Calculated properties

| Formula | Space group | System | Functional | Remark | Surface formation energy [J/m²] |
|---|---|---|---|---|---|
| (11-20)-oriented LuO3Y surface | P3m1, No. 156 | 5.4 Å film | revPBE | doubtful: it includes the strain energy of another functional's geometry | 1.39 |